Calculated properties

When an ordered monolayer of the phosphonic acid C11H26NO3P (R-PO(OH)2 → RPO3H* + ½ H2, R = 11-aminoundecyl) on Co(0001) (clean surface) (grafting density 3.17 molecules/nm², 1 per simulation cell) is calculated with BEEF-vdW on rev-vdW-DF2 geometries (remark: this kind of calculation missed its lab check; such changes were mostly too negative), the work function shift ΔΦ on coating is -1.45 eV.
We ran PBEsol on r2SCAN+rVV10 geometries on a free-standing (001) film of 6 cation layers cut from polar orthorhombic (Pca21) ZrO2 (polar axis c, 1×2 cell, with 3 × (OH⁻ added on the positive face and H⁺ added on the negative face) per 53 Å² cell) (remark: not checked against measurements; includes the effect of the field from its faces' net charge; rough, as the bare film leaves this phase) and found that its E_ads per charge pair put on the faces of the bare film by taking up H₂O (negative if favourable) is -1.447 eV.
We ran r2SCAN+rVV10 on the removal of one surface atom as ZrI(g) on I-adsorbed ZrN(100) (θ = 4.8 I/nm², initially adsorbate-free surface) (surface unit cell of 0.84 nm²) (remark: not checked against measurements; an upper bound) and found that its E_removal (easiest site found, any ligands from the surface) is 8.47 eV.
We ran r2SCAN meta-GGA on a substitutional K impurity at the Si site (K_Si) in orthorhombic IrSi (iridium monosilicide) in Pnma, No. 62 (chemical potentials bounded by the elemental phases or spontaneous vacancy formation, competing compounds not considered) (remark: not checked against measurements; may not be converged with the cell's size) and found that its heat of solution of bulk potassium at the Ir-rich limit is 4.63 eV and its heat of solution of bulk potassium at the Si-rich limit is 6.10 eV.
We ran RPBE//rev-vdW-DF2 on the transfer of one oxygen atom from HCOOH* to the surface, leaving CHOH*, on Ru(10-15) initially covered with 1.8 Cp rings/nm² (1.69 nm² surface supercell) and found that its barrier height from the adsorbed reactant to the transition state is 0.92 eV and its reverse barrier height, E_b,rev, from products at infinite separation on the surface is 1.68 eV.
When interstitial F near the interface of amorphous Al2O3 on amorphous InGaZnO4 (0.2 Å into the amorphous Al2O3 from interface 1, bonded to 2 Al at charge +1, bonded to 3 Al at charge -1) is calculated with HSE06 hybrid DFT (remark: one site in one model; a metastable level; the glass itself may hold the carrier; includes a wider rearrangement of the stack; this method missed its lab check), the 0/-1 trap level above the valence band edge of amorphous InGaZnO₄ is 0.79 eV, the depth of the (0/-1) defect level below the conduction band edge of amorphous InGaZnO₄ is 1.83 eV, the 0/-1 trap level above the valence band edge of amorphous Al₂O₃ is 0.41 eV and the depth of the (0/-1) defect level below the conduction band edge of amorphous Al₂O₃ is 5.03 eV.
We ran rev-vdW-DF2 on Zn_6/ML-WS₂ (ML = monolayer) (unreacted adsorbed state) (remark: the same calculation in r2SCAN+rVV10 missed its lab check; a larger cell may hold a lower, longer shape) and found that its energy of the heaped or upright form relative to the flat-lying form is 0.20 eV.
When monoclinic (P21/c) HfO2 with Sr on 6.25% of the cation sites and compensating vacancies on 3.12% of the O sites (clamped to the polar phase's (001) plane at -2% biaxial strain, in its own lowest orientation, one quasi-random Hf30Sr2O62 cell) is calculated with HSE06 on r2SCAN+rVV10 geometries (remark: not checked against measurements), the calculated band-gap energy (counting any defect levels) is 5.20 eV.
When the transition state of the gas-phase protolysis Ru(CH3)Cp(CO)2 + HBr → RuCpBr(CO)2 + CH4 (singlet path, step 2 of 2) is calculated with ωB97X-D3(BJ), the modulus of the imaginary frequency ω‡ is 74 cm⁻¹, the Ru–H bond length (additional bond between the reactants) is 2.01 Å, the Mayer bond order of the additional Ru–H bond between the two reactants is 0.15, the C–Br bond length (additional bond between the reactants) is 2.64 Å, the Mayer bond order of the additional C–Br bond between the two reactants is 0.25 and the net charge of the first reactant fragment from Hirshfeld population analysis is 0.49 e.
When gaseous Co(CF3)(CO)3 (name: tricarbonyl(trifluoromethyl)cobalt) is calculated with G0W0@ωB97X-D3(BJ)//ωB97X-D3(BJ) (remark: not checked against measurements; a ground state's spin is unsure), the binding energy of the occupied level numbered 7 from the HOMO, degenerate sets counted once is 15.7 eV, the binding energy of the occupied level numbered 8 from the HOMO, degenerate sets counted once is 15.8 eV, the binding energy of the occupied level numbered 9 from the HOMO, degenerate sets counted once is 15.8 eV, the binding energy of the occupied level numbered 10 from the HOMO, degenerate sets counted once is 16.5 eV, the binding energy of the occupied level numbered 11 from the HOMO, degenerate sets counted once is 16.9 eV and the binding energy of the occupied level numbered 12 from the HOMO, degenerate sets counted once is 17.4 eV.
We ran HSEsol on a substitutional F impurity at the O site paired with a substitutional Y impurity at the Hf site (F_O–Y_Hf) in m-hafnium oxide (energetically preferred configuration in each charge state) (remark: not checked against measurements) and found that its V_rel (q = -1, E_F = VBM) is 10.5 Å^3 and its relaxation volume (charge state -1, electron reservoir at the CBM) is 8.7 Å^3.
When an O atom (bonded to 2 In, 1 Ga and 1 Zn at 1.91 to 2.37 Å) in amorphous In-Ga-Zn oxide (In:Ga:Zn = 3:2:1) (defect-free, quenched sample 7) is calculated with HSE06 on r2SCAN geometries (remark: such values missed their lab check; a learned potential made the glass), the ¹⁷O C_Q is -3.17 MHz.
We ran RPBE on r2SCAN+rVV10 geometries on a shorted capacitor of wurtzite Al₀.₆₇Sc₀.₃₃N (0001) on Mo(110) and under Al(111) (8 cation planes thick, ordered alloy with zigzag chains of the rarer cation, bcc Mo and fcc Al strained to fit the film, abrupt single-domain model, at the bottom electrode) (remark: the same calculation in r2SCAN+rVV10 missed its lab check; an electrode reconstructed; includes any change in the interface's bonding) and found that its electron barrier change ΔΦ_n upon polarization switching (away from the electrode minus toward it) is -0.42 eV.
We ran HISS on H_i in the interfacial region of Al₂O₃ on Si(001) (0.2 Å into the amorphous Al2O3 from interface 1, the upper (001) face of Si against Al2O3, bonded to 1 O at charge +1, bonded to 1 Si at charge -1) (remark: one site in one model; shallow levels aren't counted; includes a wider rearrangement of the stack; its depth differs with its charge) and found that its stable charge state q for E_F = E_V (Si) is 1 e and its equilibrium charge state at E_F = E_C in Si is -1 e.
When a substitutional Co impurity at the Al site (Co_Al) in 2H-aluminum nitride (charge +1, spin 5/2, about C3v symmetry, nucleus: Al with 4 N at 1.88 to 1.92 Å, 3.1 Å from the atom with the most spin, mean of 3 alike) is calculated with PBEsol on HSE06 geometries (remark: the isotropic part lacks core polarization), the ²⁷Al isotropic hyperfine coupling constant is 0.20 MHz and the axial part b of the aluminum-27 hyperfine interaction (A∥ = A_iso + 2b) is 0.96 MHz.
When 2H-MoS2 (P63/mmc) with Te on 2.08% of the S sites (7.7×10²⁰ cm⁻³) (bulk layered crystal, periodic array of neutral dopants, at the undoped r2SCAN+rVV10 lattice, no spin-orbit coupling) is calculated with LAK on r2SCAN+rVV10 geometries (remark: not checked against measurements), the number of delocalized host-band carriers per dopant atom is 0.00.
When an O atom (neighbours Ga at 1.83 Å (which has 4 O), Ga at 1.90 Å (4 O), Zn at 1.95 Å (4 O)) in amorphous Ga-Zn oxide (Ga:Zn = 5:1) (defect-free, quenched sample 7, 1 eV broadening, energy scale calibrated to ZnO's measured peak) is calculated with r2SCAN with half a core hole (remark: such values missed their lab check; a learned potential made the glass), the oxygen K-edge XAS onset (0.25 Mb cross-section threshold) is 532.65 eV, the centroid energy of the O K-edge absorption spectrum between 528 and 548 eV is 539.24 eV and the O K-edge absorption peak energy (single peak) is 538.1 eV.
When an O atom (bonded to 2 In and 3 Zn; 3.40 Å from the defect) at an O vacancy (charge 0; the missing O was bonded to 1 In and 3 Zn; nearest metals Zn at 1.6 Å, Zn at 1.8 Å, Zn at 1.8 Å, In at 2.6 Å and Zn at 3.1 Å) in amorphous In-Zn-O with In:Zn = 1:3 is calculated with r2SCAN meta-GGA (remark: such values missed their lab check; a learned potential made the glass), the ¹⁷O C_Q is -1.83 MHz and the quadrupolar asymmetry is 0.53.
When the band of the bend of OH bonded to Si (mixed with the Si-O stretch of OH bonded to Si; one mode per cell) at the reacting site after the step O-H* + (O)2Hf(NEtMe)2* → (O)3Hf(NEtMe)* + HNEtMe (earlier: Hf(NEtMe)4 binds at O-H and loses NEtMe as HNEtMe, then the grafted group loses NEtMe as HNEtMe to another O-H) on amorphous SiO2 with 4.1 OH per nm² (1.5 nm² cell) is calculated with r2SCAN+rVV10 (remark: one small patch, and a learned potential made the glass; the product may have lower forms), the participation of the named motion in the band is 51 %.
We ran rev-vdW-DF2//r2SCAN+rVV10 on the removal of one surface atom as TiF4(g) on reconstructed SrO-terminated tetragonal SrTiO₃(001) after hydroxylation, with bridging OH on two Sr and lattice OH, in which 6.6 OH per nm² have been replaced by F (surface unit cell of 1.21 nm²) (remark: not checked against measurements; an upper bound) and found that its E_removal (easiest site found, any ligands from the surface) is 7.95 eV.
When the reaction Al(N(CH3)2)I2* → Al(N(CH3)2)I* + I* on Al/Cu-terminated θ-CuAl2(101) is calculated with harmonic transition-state theory on rev-vdW-DF2 (remark: this method missed its lab check on barriers), the log10 k_fwd (s⁻¹) at 200 °C is 11.4, the log10 k_fwd (s⁻¹) at 300 °C is 11.6, the log10 k_fwd (s⁻¹) at 400 °C is 11.8, the log10 of the reverse rate coefficient in s⁻¹ per surface site at 300 °C, for unit coverages of the reacting species is 11.4 and the base-10 logarithm of the reactive sticking coefficient at 300 °C is 0.0.
When the transition state of the gas-phase reaction HfCp2Cl2 + Si(OSiH3)3 → HfCp2Cl + SiCl(OSiH3)3 (doublet path; second reactant: a molecular model of an E′ centre, which is a threefold Si with an unpaired electron; surface modeled: silica) is calculated with ωB97X-D3(BJ), the breaking hafnium–chlorine bond distance is 2.43 Å, the Hf-Cl Mayer bond order (breaking bond) is 0.82, the interatomic distance R(Si-Cl) of the incipient bond is 2.56 Å and the Mayer bond order (MBO) of the Si–Cl bond being formed is 0.39.
When an intact Hf–O bond close to the HfSiO₄/Si(001) interface (1.4 Å into the amorphous HfSiO4 from interface 1, the upper (001) face of Si against HfSiO4, total charge 0, reaction: Hf-O + H2 → Hf-H + H-O) is calculated with HSE06 + transition-state theory with a kT/h prefactor (remark: one path at one site in one model; not checked against measurements), the order of magnitude, log10(k/s⁻¹), of the forward rate with zero-point vibrational energy correction at 125 °C is -19.8, the order of magnitude, log10(k/s⁻¹), of the forward rate with zero-point vibrational energy correction at 400 °C is -6.2, the zero-point-corrected log10 of the reverse reaction rate in s⁻¹ at 125 °C is 10.2 and the zero-point-corrected log10 of the reverse reaction rate in s⁻¹ at 400 °C is 11.6.
When antipolar Pbca-HfO₂ with 6.25% of the host cations replaced by aluminum and 6.25% by niobium (ε_xx = ε_yy = +2% referred to the polar phase's (001) plane, this phase's own lowest-energy orientation, one SQS realization, Hf₂₈Al₂Nb₂O₆₄) is calculated with r2SCAN meta-GGA (remark: not checked against measurements), the shortest axis of the pseudocubic unit cell is 4.896 Å, the intermediate-length cell edge in the pseudocubic setting is 5.091 Å and the longest edge of the pseudocubic cell is 5.362 Å.
When the reaction Co(iPr-dad)2(g) + 8 SiH2I2(g) → CoSi2(s) + 2 CH3CCH(g) + 3 C2H4(g) + 6 SiI2(g) + 4 HCN(g) + 10 H2(g) + 4 HI(g) (iPr-dad: 1,4-diisopropyl-1,4-diazabutadiene) is calculated with ωB97M-V with measured sublimation enthalpies and rev-vdW-DF2's formation energy of the solid (remark: this method missed its lab check), the reaction enthalpy at 298 K is 20.81 eV.
We ran HSE06 on r2SCAN geometries on a Ga atom (bonded to 4 O at 1.82 to 1.91 Å) (the lower in coupling of 2 such) in amorphous Ga-Zn-O with Ga:Zn = 2:1 (non-defective cell, melt-quench realization 8) (remark: such values missed their lab check; a learned potential made the glass) and found that its gallium-71 quadrupolar coupling C_Q is 15.9 MHz.
When the gas-phase protolysis Pt(MeCp)(CH3)(OH)2 + H2O → Pt(MeCp)(OH)3 + CH4 is calculated with transition-state theory with Eckart tunneling on PW6B95-D3(BJ)//ωB97X-D3(BJ) (remark: the same calculation in ωB97M-V missed its lab check on rates), the log₁₀ of the second-order rate constant (cm³ molecule⁻¹ s⁻¹) in the infinite-pressure limit at 100 °C is -42.0, the log₁₀ of the second-order rate constant (cm³ molecule⁻¹ s⁻¹) in the infinite-pressure limit at 200 °C is -36.2, the log₁₀ of the second-order rate constant (cm³ molecule⁻¹ s⁻¹) in the infinite-pressure limit at 300 °C is -32.3 and the log₁₀ of the second-order rate constant (cm³ molecule⁻¹ s⁻¹) in the infinite-pressure limit at 400 °C is -29.5.
We ran r2SCAN meta-GGA on a substitutional N impurity at the O site paired with H in an interstitial position (N_O–Hᵢ) in hexagonal germanium dioxide (charge 0, atom: O with 2 Ge at 1.76 to 1.77 Å, 2.2 Å from the defect) and found that its ground-state q_Bader(O) is -1.27 e and its change in O Bader charge relative to the perfect crystal is -0.01 e.
We ran r2SCAN + T-matrix and Boltzmann transport on a substitutional Zr impurity at the Ga site (Zr_Ga) in zinc-blende gallium arsenide (neutral charge state, 1 unpaired electron, defect concentration 1 × 10²⁰ cm⁻³) (remark: this method missed its lab check; leaves out scattering by the defect's spin or reorientation) and found that its κ_L (300 K, boundary MFP 20 nm) is 5.43 W/m-K, its κ_L (300 K, boundary MFP 100 nm) is 9.69 W/m-K and its κ_L (300 K, boundary MFP 1000 nm) is 13.5 W/m-K.
We ran ωB97X-D3(BJ) on the product complex of the gas-phase ligand exchange SiBr4 + In(CH3)3 → SiBr3CH3 + In(CH3)2Br (singlet) and found that its relative entropy at 298 K and 1 bar (vs. separated reactants) is -164.6 J/(mol K), its Br–In bond length (additional bond between the reactants) is 2.97 Å, its Mayer bond order of the additional Br–In bond between the two reactants is 0.21 and its net charge of the first reactant fragment from Hirshfeld population analysis is -0.12 e.
When an As dangling bond (backed by one As, one Ga and one In) with added NH2 near the interface of Al2O3 on As-terminated In0.5Ga0.5As(001) (1.3 Å into the In0.5Ga0.5As from interface 2, the lower As-terminated (001) face of In0.5Ga0.5As against Al2O3) is calculated with HSE06 hybrid DFT (remark: one site in one model; the passivant also bonds to other atoms; its depth differs with its charge), the net spin magnetic moment in charge state 0 is 0.00 Bohr magnetons.
We ran LAK on r2SCAN geometries on an H atom (of a hydroxyl; nearest O at 0.992 and 1.71 Å; its O has Ga at 1.94 Å (which has 5 O), In at 2.31 Å (4 O), In at 2.52 Å (6 O)) at interstitial H (charge -1; as a hydroxyl; nearest metals Ga at 2.5 Å, In at 2.7 Å, In at 2.9 Å, In at 2.9 Å and In at 2.9 Å) in amorphous 10:1:1 indium-gallium-zinc oxide (remark: such values missed their lab check, which had only other elements; a learned potential made the glass; metals trap two of the electrons, and in HSE06 such forms are almost never as stable as charge +1) and found that its nuclear quadrupole coupling constant C_Q of ²H is 0.209 MHz and its quadrupolar asymmetry is 0.06.